r²SCAN ΔSCF on r²SCAN+rVV10 geometries predicts that a Cl atom (bonded to 2 Al of the surface; one of 2 alike) of the adsorbed product of the step WCl4* → WCl3* + Cl* (earlier: WCl5 dissociates at its bond to Cl) on clean (111) surface of aluminum (surface coverage 0.91 nm⁻²) (remark: its lab check passed, but had no case like this; the product may have lower forms) has a core-level Cl 2p3/2 binding energy (from the Fermi level, calibrated to one measured line) of 199.10 eV.

PBEsol ΔSCF on r²SCAN+rVV10 geometries predicts that a Cl atom (bonded to Mo) of intact adsorbed MoOCl4 on clean (0001) surface of cobalt (surface coverage 1.19 nm⁻²) (remark: its lab check passed, but had no case like this; at best metastable, as a reacted form is lower; a charge-transfer final state, so the main line may lie higher) has a core-level Cl 2p3/2 binding energy (from the Fermi level, calibrated to one measured line) of 197.78 eV.